Within hybrid DFT (HSE06), LaRu$_4$Sb$_{12}$ (Im-3, no. 204) (r2SCAN lattice parameters and atomic positions) is found to have an areal ballistic conductance for transport normal to the (001) plane of 0.178 ×10¹⁵ S/m², an areal ballistic conductance for transport normal to the (110) plane of 0.185 ×10¹⁵ S/m² and an areal ballistic conductance for transport normal to the (111) plane of 0.189 ×10¹⁵ S/m². Within HISS, an O vacancy with 2 N in place of 2 O beside it near the interface of amorphous SiO2 on amorphous InGaZnO4 (0.8 Å into the amorphous InGaZnO4 from interface 1) (remark: one site in one model; includes a wider rearrangement of the stack; an unsure charge correction; the same calculation in HSE06 missed its lab check) is found to have a +4/0 trap level above the valence band edge of amorphous InGaZnO$_4$ of 2.24 eV. Within PBEsol on r2SCAN geometries, dissolved Co in W (Pm-3n) (remark: the same calculation in r2SCAN missed its lab check on differences between solutes) is found to have an equilibrium activation energy for diffusion by the vacancy mechanism, relative to its most stable site of 6.54 eV. Within ωB97M-V/C-PCM//B3LYP-D4, the Si–N bond-breaking reaction of SiF$_3$-NHSiH$_3$ (a cluster representing silicon nitride) with HF and H$_3$PO$_4$ in water (associative reaction path, 1 M etchant as a preformed complex, 3 added explicit waters) (remark: this method missed its lab check; rough, as its top isn't a saddle; ωB97M-V's Si-N barriers are far below those from measured etch rates) is found to have a Gibbs free energy barrier at 25 °C (largest rise from the reactants or any preceding minimum, including off-path minima) of 56.7 kJ/mol and a base-10 logarithm of the per-bond Eyring rate in s⁻¹ at 25 °C and a pre-associated etchant concentration of 1 mol L⁻¹ of 2.9. Within optB86b-vdW on r2SCAN geometries, Li diffusing by the vacancy mechanism in Ru (P6$_3$/mmc, no. 194) (substitutional on the Ru site, paired with V_Ru) (remark: the same calculation in r2SCAN missed its lab check on differences between solutes) is found to have an activation energy of diffusion with equilibrium vacancies of 4.61 eV and an activation energy of diffusion at a fixed vacancy concentration of 1.67 eV. CH$_3$N(CH$_3$)CHO/Cu(111) was studied in detailed balance with unit sticking on optB88-vdW//rev-vdW-DF2 (remark: the same calculation in rev-vdW-DF2 missed its lab check on binding energies), where its log₁₀ of the desorption rate coefficient in s⁻¹ at 200 °C equals 9.4, its log₁₀ of the desorption rate coefficient in s⁻¹ at 300 °C equals 10.6 and its log₁₀ of the desorption rate coefficient in s⁻¹ at 400 °C equals 11.4. Ru on Al's site in wurtzite AlN (P63mc) (net spin 1 μB at charge +2 and 0 μB at charge +1) was studied in HISS (remark: such values missed their lab check), where its luminescence band width at 0 K for capture of an electron by the defect with charge +2 equals 0.56 eV. the reaction Ir(EtCp)(chd)* → Ir(cyclo[CH2CHCHCHCHCH])(EtCp)* + H* on Ir(111) precovered with 7.4 O per nm² (1.61 nm² cell, chd: 1,3-cyclohexadiene) was studied in harmonic transition-state theory on RPBE//rev-vdW-DF2 (remark: includes a transfer of charge that depends on the cell, and is probably overstated; an adsorbed state may be short-lived; may be too fast, as any rise to the separated fragments isn't counted; the reactant is unbound in this method, so this means little), where its log10 of the forward rate constant in s⁻¹ at 200 °C equals 6.2, its log10 of the forward rate constant in s⁻¹ at 300 °C equals 7.3 and its log10 of the forward rate constant in s⁻¹ at 400 °C equals 8.0. A pair made of B substituting for Ge and H at an interstitial site in zincblende Si$_{0.5}$Ge$_{0.5}$ (F-43m, no. 216) (an ordered alloy, charge -1, spin 1/2, about C3v symmetry, nucleus: Si with 4 Ge at 2.39 to 2.41 Å, 3.71 Å from the atom with the most spin, mean of 3 alike) was studied in hybrid DFT (HSE06) (remark: this charge is never the stable one; probably depends on the cell's size), where its integrated spin magnetization in the atom's Voronoi volume equals 0.025 electrons, its integrated s spin density inside the atomic PAW sphere equals 0.004 electrons, its spin-up minus spin-down p occupation in the atom's PAW sphere equals 0.001 electrons and its atomic d spin population ρ$_d$ (PAW sphere) equals 0.002 electrons. Within detailed balance with unit sticking on rev-vdW-DF2, CH$_3$NC(CH$_3$)NCH$_2$(ads) on CoSi(100) with Co/Si termination (remark: this method missed its lab check on binding energies) is found to have a log₁₀ of the desorption rate coefficient in s⁻¹ at 200 °C of -13.0, a log₁₀ of the desorption rate coefficient in s⁻¹ at 300 °C of -7.4 and a log₁₀ of the desorption rate coefficient in s⁻¹ at 400 °C of -3.5. a free pair of neutral niobium and palladium atoms (lowest-lying state found, measured from the free-atom dissociation limit) was studied in scalar-relativistic CCSD(T) (remark: not checked against measurements; less sure, as one determinant describes the pair poorly), where its interatomic potential at 0.6 Å equals 1555.6 eV, its interatomic potential at 1.1 Å equals 117.1 eV, its interatomic potential at 2 Å equals -1.893 eV and its interatomic potential at 2.2 Å equals -2.663 eV. H$_3$O⁺-mediated Ta–O bond hydrolysis in TaO(OH)$_2$–OTaO(OH)$_2$ (Ta$_2$O$_5$ cluster model) in aqueous solution (no further explicit waters, etchant at 1 mol/L, hydrolysis) was studied in PBE0-D3(BJ)/SMD//B3LYP-D4 (remark: this method missed its lab check; the change with temperature is unreliable; the metal has fewer neighbors than in many solids, so may react far more easily than its film; the metal may hold too few waters; with so few waters the separated reactants lie too high, so the etchant seems too reactive; ωB97M-V's barriers on metals are below measured ones; forms with a further bridge, which can be much lower, were left out), where its log10 of the per-bond transition state theory rate in s⁻¹ at 80 °C in 1 M etchant equals 4.5 and its log10 of the per-bond transition state theory rate in s⁻¹ at 160 °C in 1 M etchant equals 6.0. Within ωB97M-V//ωB97X-D3(BJ), the gas-phase dissociative electron attachment e⁻ + PH2(OEt) → PH(OEt)⁻ + H (remark: not checked against measurements) is found to have a thermodynamic threshold (T = 0 K) of 2.48 eV. the TiF$_2$⁻ + F dissociation channel of electron attachment to an isolated TiF$_3$ molecule was studied in B2GP-PLYP-D3(BJ)//ωB97X-D3(BJ) (remark: not checked against measurements), where its thermodynamic threshold (T = 0 K) equals 5.32 eV. the gas-phase EI fragmentation SnCl$_3$ + e⁻ → [SnCl$_2$]⁺ + Cl + 2e⁻ was studied in B2GP-PLYP-D3(BJ)//ωB97X-D3(BJ) (remark: not checked against measurements), where its thermodynamic threshold (T = 0 K) equals 11.71 eV. Within RPBE, Ni$_2$ZnGe (Fm-3m, no. 225) (remark: not checked against measurements) is found to have a squared intraband plasma frequency in energy units, ħ²ω_p² of 39.1 eV². A pair made of a vacant O site and a vacant O site in wurtzite ZnO (P6$_3$mc, no. 186) (charge +1, spin 1/2, about C1 symmetry, nucleus: O with 4 Zn at 1.93 to 2.00 Å, 3.8 Å from the atom with the most spin) was studied in PBEsol on HSE06 geometries (remark: this charge is never the stable one), where its isotropic part of the ¹⁷O hyperfine tensor equals -17.2 MHz, its uniaxial hyperfine constant b of the oxygen-17 nucleus (A∥ = a + 2b) equals -3.28 MHz, its nuclear quadrupole coupling constant of ¹⁷O equals -0.91 MHz and its integrated spin magnetization in the atom's Voronoi volume equals 0.024 electrons. SiH2(NEt2)2 adsorbed on bare MgO(100) (associative (non-dissociative) adsorption at 0.57 nm⁻²) was studied in r2SCAN+rVV10, where its q$_{ads}$ (Bader, net) equals -0.11 e and its adsorbate-induced shift of the vacuum level equals -0.02 eV. Within HSE06-D3(BJ)//r2SCAN+rVV10, the reaction SiCl2(g) + H* → SiHCl2* (insertion in a surface bond) at a surface Si atom on H-covered Si(001)-2×1, strained by +3.0% in its plane (2.51 nm² cell) (remark: not checked against measurements) is found to have an energy of adsorption before reaction, with negative values for bound states of -0.98 eV and an energy of reaction, from isolated reactants to product of -2.19 eV. Within DFT (r2SCAN), a pair made of P substituting for Se and H at an interstitial site in 2H-WSe$_2$ (2H polytype, at the measured lattice, charge 0, C3v symmetry, local vibrational mode: the 3rd highest of 4) is found to have a harmonic frequency of 412 cm-1 and a harmonic frequency with the defect's H replaced by D of 407 cm-1. Within r2SCAN on HSE06 geometries, a pair made of Ge substituting for Ga and a vacant Ga site in beta-Ga$_2$O$_3$ (C2/m, no. 12) (charge 0, spin 1, on the Ga site with 4 O at a mean 1.84 Å and the Ga site with 4 O at a mean 1.84 Å, about C2h symmetry, nucleus: O with 4 Ga at 1.88 to 2.10 Å, 2.74 Å from the atom with the most spin, mean of 4 alike) (remark: in a test radical the isotropic part was over 25% off the all-electron value) is found to have an isotropic part of the ¹⁷O hyperfine tensor of -2.67 MHz and a uniaxial hyperfine constant b of the oxygen-17 nucleus (A∥ = a + 2b) of -2.94 MHz. an isolated pair of neutral Ba and Bi atoms (lowest electronic state found, positive if the Bi end is positive) was studied in scalar-relativistic r2SCAN, where its dipole moment at R = 0.9 Å equals 0.00 D, its dipole moment at R = 1 Å equals -1.34 D, its dipole moment at R = 1.1 Å equals -2.08 D, its dipole moment at R = 1.2 Å equals -2.50 D, its dipole moment at R = 1.3 Å equals -4.08 D and its dipole moment at R = 1.4 Å equals -4.52 D. the gas-phase dissociative ionization e⁻ + HfFCl → HfF + Cl⁺ + 2 e⁻ was studied in ωB97M-V//ωB97X-D3(BJ) (remark: not checked against measurements), where its thermodynamic threshold (T = 0 K) equals 18.01 eV. Within PBEsol on rescaled r2SCAN geometries, a free-standing 2.95 nm thick (110) film of RuAl (Pm-3m) (14 atomic layers, with 7.9 O atoms/nm² adsorbed in an ordered layer on the top face) (remark: functionals differ widely on its moments) is found to have a density of states at the Fermi energy per conductor atom of 0.814 states/(eV atom). Within DD-PBE0, an interstitial N2 molecule in amorphous Ga-Zn oxide (Ga:Zn = 5:1) (at a site beside a void where it rests at charge 0 as an N2 molecule, with N bonded to no metal, and N bonded to Ga at 2.27 Å, Fermi level at the conduction band minimum, against N2 gas) (remark: a learned potential made the glass; not checked against measurements; without dispersion; one site in one model) is found to have a formation energy at charge 0 of 1.17 eV. Cu_2 supported on non-terminated Ge(100) with a p(2×2) buckled-dimer structure (lowest-lying isomer found, unreacted with the support) was studied in HSE06+D3(BJ)//r2SCAN+rVV10 (remark: the same calculation in r2SCAN+rVV10 missed its lab check; an atom lies within the surface), where its E$_b$/n relative to isolated adatoms (positive = attractive) equals 0.42 eV, its reaction energy for cluster(N) → cluster(N−1) + isolated adatom, all adsorbed equals 0.83 eV and its average binding energy per atom of the supported cluster, free-atom reference (positive = bound) equals 2.98 eV. gaseous SbHBr⁺ (singlet, cation of: bromohydridoantimony) was studied in ωB97X-D3(BJ), where its ZPE correction equals 0.189 eV. Hf substituting for In in bixbyite In$_2$O$_3$ (Ia-3, no. 206) (C2 site of the In sublattice, net charge +1, 1x10^20 defects per cm^3, ignoring scattering by free electrons and holes) was studied in HSE06 (partly with r2SCAN force constants) + T-matrix and Boltzmann transport (remark: the same calculation in r2SCAN missed its lab check on dopants that give free carriers; the defect's scattering is probably a little low), where its average rate of phonon scattering by defects at 0.5 THz from bond-stiffness changes alone equals 0.0019 ns⁻¹, its average rate of phonon scattering by defects at 1 THz from bond-stiffness changes alone equals 0.038 ns⁻¹, its average rate of phonon scattering by defects at 1.5 THz from bond-stiffness changes alone equals 0.24 ns⁻¹, its average rate of phonon scattering by defects at 2 THz from bond-stiffness changes alone equals 0.97 ns⁻¹, its average rate of phonon scattering by defects at 3 THz from bond-stiffness changes alone equals 9.5 ns⁻¹ and its average rate of phonon scattering by defects at 4 THz from bond-stiffness changes alone equals 15 ns⁻¹. Mo(CO)6 adsorbed on Mo (110), bare (surface cell area 1.12 nm²) was studied in r2SCAN+rVV10 (remark: the adsorbed molecule has a nearly broken bond), where its shortest adsorbate–surface C–Mo distance (C of the adsorbate, Mo of the surface) equals 2.02 angstrom, its shortest adsorbate–surface O–Mo distance (O of the adsorbate, Mo of the surface) equals 2.12 angstrom, its smallest adsorbate–substrate Mo–Mo separation equals 2.97 angstrom, its percentage elongation of the most stretched Mo-C bond of the adsorbate equals 22 % and its net QTAIM (Bader) charge of the adsorbed species equals -3.18 e. Within optB86b-vdW, a heterobilayer with PtSe$_2$ on top of polar CuInP$_2$Se$_6$ (cells: √3×√3 on 1×1, rotation: 30°, strained to fit: polar layer, its dipole: away from PtSe$_2$, its contact side: without Cu) (remark: not checked against measurements) is found to have a ΔE$_v$ (PtSe$_2$ edge minus polar-layer edge) of 0.284 eV and a vacuum-aligned VBM of PtSe$_2$ (vacuum taken below the polar layer) of -5.246 eV. Within r2SCAN-D4//PBE0-D3(BJ), the gas-phase reaction Al(CH3CH(CH2)CH3)F2 → Al(CH3)F2 + CH3CHCH2 (remark: the same calculation in ωB97M-V missed its lab check) is found to have a ΔH$_{rxn}$ at 298 K of 79.7 kJ/mol. the gas-phase reaction InMe2(NHMe) → InMe2 + NHMe was studied in CCSD(T)//PBE0-D3(BJ) (remark: not checked against measurements), where its enthalpy of bond dissociation at 298 K equals 292.9 kJ/mol.